Calculated properties

Task: estimate the r²SCAN+rVV10 result for the reaction Ge2H6(g) → GeH3* + GeH3* (dissociative adsorption) at the two atoms of one dimer (bare Si and bare Si) on Si(001)-(2×1):H surface, apart from the reacting sites (2.36 nm² cell).
Answer: change in zero-point energy on adsorption, before reaction 0.01 eV and change in the product's energy relative to the separated reactants on including ZPE 0.03 eV